Computed values

* perovskite-phase SrTiO3 with 1 yttrium substituted for titanium and 1 hydrogen interstitial for every 8 formula units, most favorable arrangement found, P1 symmetry, no external stress: r²SCAN+rVV10 (remark: not checked against measurements) maximum displacement d_max of O from its ideal site 0.69 angstrom, mean bond distance around H 0.993 angstrom, minimum H bond distance d_min 0.993 angstrom, effective coordination number of H 1
* anatase TiO2:In,P (1 In and 1 P at Ti sites, 8-formula-unit cell), energetically most favorable arrangement found, stress-free monoclinic cell (Cm): r²SCAN+rVV10 (remark: not checked against measurements) maximum displacement d_max of O from its ideal site 0.67 angstrom
* perovskite SrTiO3 with 1 Zr for Ti in 4 formula units, (001) film at +3% biaxial strain, space group P1: r²SCAN+rVV10 (remark: not checked against measurements; for one orientation of the dopants; its symmetry isn't settled) maximum displacement d_max of O from its ideal site 0.32 angstrom
* perovskite-type BaTiO3 in which silicon replaces 1 of the titanium atoms in 8 formula units, stress-free, space group Cm: r²SCAN+rVV10 (remark: not checked against measurements; functionals give different space groups) maximum displacement d_max of O from its ideal site 0.21 angstrom
* perovskite-type BaTiO3 in which tin replaces 2 of the titanium atoms in 8 formula units, stress-free monoclinic Cm structure, one SQS configuration: r²SCAN+rVV10 (remark: not checked against measurements) maximum displacement d_max of O from its ideal site 0.08 angstrom
* perovskite SrHfO3 with 1 Mg for Hf and 1 O vacancy in 8 formula units, lowest arrangement found, stress-free, space group P1: r²SCAN+rVV10 (remark: not checked against measurements) maximum displacement d_max of O from its ideal site 0.46 angstrom
* Ruddlesden-Popper phase Sr3Ti2O7 with 2 Ca substituted for Sr in a cell of 2 formula units, lowest arrangement found, stress-free, space group Cc: r²SCAN+rVV10 (remark: not checked against measurements) maximum displacement d_max of O from its ideal site 0.33 angstrom
* perovskite-type BaTiO3 in which calcium replaces 2 of the barium atoms in 8 formula units, one special quasirandom structure, stress-free, space group P4mm: r²SCAN+rVV10 (remark: not checked against measurements) maximum displacement d_max of O from its ideal site 0.09 angstrom
* anatase TiO2:Ca,Ta (1 Ca and 2 Ta at Ti sites, 16-formula-unit cell), most favorable arrangement found, P1 symmetry, no external stress: r²SCAN+rVV10 (remark: not checked against measurements) maximum displacement d_max of O from its ideal site 0.32 angstrom
* perovskite-type SrHfO3 with 2 Sc on the Hf sublattice and 1 vacancy on the O sublattice per 8 formula units, min-energy config. found, stress = 0, SG Pm: r²SCAN+rVV10 (remark: not checked against measurements) maximum displacement d_max of O from its ideal site 0.45 angstrom
* anatase TiO2 with 1 La for Ti and 1 Ta for Ti in 16 formula units, lowest arrangement found, stress-free, space group C2: r²SCAN+rVV10 (remark: not checked against measurements) maximum displacement d_max of O from its ideal site 0.67 angstrom
* rutile TiO2 with 1 Ti replaced by Sc and 1 by V in a supercell of 8 formula units, most favorable arrangement found, P1 symmetry, no external stress: r²SCAN+rVV10 (remark: not checked against measurements) maximum displacement d_max of O from its ideal site 0.20 angstrom
* perovskite SrTiO3:Al,F (1 Al_Ti + 1 F_O per 8 f.u.), most favorable arrangement found, P1 symmetry, no external stress: r²SCAN+rVV10 (remark: not checked against measurements; its symmetry isn't settled) maximum displacement d_max of O from its ideal site 0.15 angstrom, maximum displacement d_max of F from its ideal site 0.07 angstrom
* a (110) superlattice of perovskite SrTiO3 and SrZrO3, 1 and 1 cation planes in turn, stress-free, space group P21: r²SCAN+rVV10 (remark: not checked against measurements) maximum displacement d_max of O from its ideal site 0.35 angstrom
* perovskite SrTiO3 with 1 In for Ti and 1 F for O in 8 formula units, lowest arrangement found, stress-free, space group P1: r²SCAN+rVV10 (remark: not checked against measurements) maximum displacement d_max of O from its ideal site 0.44 angstrom, maximum displacement d_max of F from its ideal site 0.44 angstrom
* rutile TiO2 with 1 Ti replaced by B and 1 by Ta in a supercell of 8 formula units, most favorable arrangement found, P1 symmetry, no external stress: r²SCAN+rVV10 (remark: not checked against measurements) maximum displacement d_max of O from its ideal site 0.27 angstrom
* perovskite SrHfO3 with 1 Ta for Hf and 1 N for O in 8 formula units, lowest arrangement found, stress-free, space group P1: r²SCAN+rVV10 (remark: not checked against measurements) maximum displacement d_max of O from its ideal site 0.45 angstrom, maximum displacement d_max of N from its ideal site 0.29 angstrom
* Ruddlesden-Popper Sr2TiO4 with 2 Al for Ti and 1 O vacancy in 4 formula units, lowest arrangement found, stress-free, space group Cmmm: r²SCAN+rVV10 (remark: not checked against measurements) maximum displacement d_max of O from its ideal site 0.26 angstrom